PBEsol+D3 gives an isolated sheet of Bi2Sb4S4Te5 in Cm (layer count 1) an electron effective mass m* of 0.13 mₑ.